{"compound": "MgZnVO4", "space_group": "Imma, #74", "method": "MACE-MPA-0 (machine-learned potential)", "bulk modulus B_0 [GPa]": 155}
{"compound": "MnFe6Ga6", "space_group": "Immm", "system": "neutral Ga vacancy (10-fold site), 26-atom cell, from the pure elements", "method": "SevenNet-0 (machine-learned potential)", "ΔE_f [eV]": 1.08}
{"compound": "TaRhP", "space_group": "Pnma", "system": "(001) surface, 7.1 Å film", "method": "hybrid DFT (HSE06)", "calculated band gap E_g [eV]": 0.00, "measured": "bulk TaRhP (C37 (Co2Si type), Pnma): band gap = 0 eV (a metal, no gap)"}
{"compound": "KCrS2", "space_group": "R3m, #160", "system": "point defect Zn_Cr, site fraction 1/7", "method": "hybrid DFT (HSE06)", "calculated largest spacing between adjacent energy levels near the Fermi level [eV]": 2.383, "calculated gap between the highest occupied and lowest unoccupied levels [eV]": 0.000, "total magnetic moment per cell [Bohr magnetons]": 17, "largest local spin magnetic moment μ_spin [Bohr magnetons]": 3.101}
{"compound": "ThPbBr6", "space_group": "P-31c, #163", "method": "r2SCAN+rVV10", "electron effective mass [m0]": 1.25}
{"compound": "β-CuI", "space_group": "P-3m1, #164", "system": "sheet, 1L", "method": "v2-sregTM", "calculated band gap E_g [eV]": 2.33, "measured": "bulk CuI (sphalerite, F-43m): band gap = 2.95 eV (298 K, direct)"}
{"compound": "In2GaAs2Sb", "space_group": "P-3m1, #164", "system": "(10-10) slab, 13.6 Å thin film", "method": "DFT (LDA)", "DOS within ~0.2 eV of E_F [states/eV per atom]": 0.542}
{"compound": "Sc4Rh2AuCu", "space_group": "R-3m, #166", "method": "r2SCAN+rVV10", "DOS within ~0.4 eV of E_F [states/eV per atom]": 0.566}
{"compound": "NbIr2Cu", "space_group": "I4/mmm, #139", "method": "PBEsol+DMFT", "largest long-lived d-shell local moment in the paramagnetic state [Bohr magnetons]": 0.051, "largest equal-time local magnetic moment of any d shell [Bohr magnetons]": 1.679}
{"compound": "La2W2O9", "space_group": "P-1, #2", "system": "point defect Cd_W (6-fold site), site fraction 1/4", "method": "DFT (r2SCAN)", "total magnetic moment per cell [Bohr magnetons]": 4, "largest local spin magnetic moment μ_spin [Bohr magnetons]": 0.896}
{"compound": "ScBi3Se6", "space_group": "P21/m", "method": "DFT-PBEsol", "smallest interatomic separation [Å]": 2.757}
{"compound": "ScIrCoGa", "space_group": "F-43m", "method": "PET-OMat-S (machine-learned potential)", "atomic volume [Å^3/atom]": 14.5}
{"compound": "WP2", "space_group": "C2/m, #12", "system": "(010) slab, 4.7 Å thin film", "method": "hybrid DFT (HSE06)", "remark": "doubtful: it includes the strain energy of another functional's geometry", "surface energy σ [J/m2]": 2.10}
{"compound": "TaSn3S8", "space_group": "P2/m, #10", "method": "optB88-vdW", "DOS within ~0.4 eV of E_F [states/eV per atom]": 0.172}
{"compound": "Lu2Si2O7", "space_group": "C2/m", "system": "Hf substituting for Lu, 1 in 6", "method": "DFT (r2SCAN)", "total magnetic moment per cell [Bohr magnetons]": 1}
{"compound": "Fe2CoPtB2", "space_group": "Fmm2", "system": "(110) surface, 7.4 Å film", "method": "DFT-PBEsol", "surface energy σ [J/m2]": 2.41}
{"compound": "Ti7C3N4", "space_group": "R-3m, #166", "system": "point defect B_N (site 2 of 2), dopant: B, 25%", "method": "r2SCAN+rVV10", "DOS within ~0.4 eV of E_F [states/eV per atom]": 0.331}
{"compound": "V2Mo", "system": "(110) film, approximately 11 Å thick, with Nb on the outermost V sites", "method": "DFT-PBEsol", "vacuum work function [eV]": 4.73}
{"compound": "SnGeIn4Se8", "space_group": "R3m", "system": "neutral Ge-on-Se antisite (next to 3 In and 1 Sn), 28-atom cell, from the pure elements", "method": "DFT (r2SCAN)", "remark": "doubtful: it includes the strain energy of another functional's geometry", "ΔE_f [eV]": 1.10}
{"compound": "HfS2Br2", "space_group": "C2/m", "system": "sheet, 1 layer", "method": "SCAN+rVV10", "cleavage energy [J/m2]": 0.19}
{"compound": "Pt5NiCu4", "space_group": "P4/mmm, #123", "system": "(110) slab, 5.8 Å thin film", "method": "EAM (force field)", "surface energy σ [J/m2]": 2.48}
{"compound": "SrSnP2O8", "space_group": "C2/m, #12", "system": "point defect Si_P, site fraction 1/6", "method": "DFT (r2SCAN)", "total magnetic moment per cell [Bohr magnetons]": 1, "largest local spin magnetic moment μ_spin [Bohr magnetons]": 0.651}
{"compound": "BaYBi", "space_group": "I4/mmm, #139", "method": "DFT (r2SCAN)", "atomic volume [Å^3/atom]": 37.9}
{"compound": "Al3PAsSb", "space_group": "P1, #1", "system": "neutral point defect V_Al (site 1 of 6), 48-site supercell, all Δμ = 0 relative to the elemental phases", "method": "hybrid DFT (HSE06)", "remark": "doubtful: it includes the strain energy of another functional's geometry", "ΔE_f [eV]": 4.93}
{"compound": "Hf2CoAl8", "space_group": "Cmmm, #65", "system": "point defect In_Al (site 1 of 3), site fraction 1/24", "method": "SOGGA", "remark": "doubtful: it includes the strain energy of another functional's geometry", "energy of substitution [eV]": 0.59}
{"compound": "MgLaIrGe2", "space_group": "I-4m2", "method": "DFT (r2SCAN)", "calculated band gap E_g [eV]": 0.00}
{"compound": "Ba2YO3F", "space_group": "P4/nmm", "system": "Rb substituting for Ba (5-fold site), 1 in 8", "method": "DFT (LDA)", "remark": "doubtful: the moment doesn't fit the electron count, so bands are partly filled on this k-mesh", "total magnetic moment per cell [Bohr magnetons]": 0.894, "largest local spin magnetic moment μ_spin [Bohr magnetons]": 0.171}
{"compound": "NbPt2", "space_group": "Immm, #71", "system": "(100) slab, 5.6 Å thin film", "method": "hybrid DFT (HSE06)", "calculated band gap E_g [eV]": 0.00}
{"compound": "Heusler TiCo2Al", "space_group": "Fm-3m, #225", "system": "point defect Mn_Ti, site fraction 1/8", "method": "DFT (r2SCAN)", "energy of substitution [eV]": 0.82}
{"compound": "Pb2CdS3", "space_group": "Imm2, #44", "system": "point defect Se_S (4-fold site), site fraction 1/15", "method": "MGGAC", "calculated largest spacing between adjacent energy levels near the Fermi level [eV]": 1.073, "calculated gap between the highest occupied and lowest unoccupied levels [eV]": 1.073}
{"compound": "Mn2Ni5Si", "space_group": "Pbam, #55", "method": "DFT (r2SCAN)", "DOS within ~0.4 eV of E_F [states/eV per atom]": 0.418, "spin polarization ratio near the Fermi energy [%]": -4.18, "largest local spin magnetic moment μ_spin [Bohr magnetons]": 3.692}
{"compound": "Mg3WRh4", "space_group": "I4/mmm, #139", "system": "(100) slab, 4.3 Å thin film", "method": "r2SCAN+D3(BJ)-ATM", "remark": "doubtful: it includes the strain energy of another functional's geometry", "surface energy σ [J/m2]": 1.93}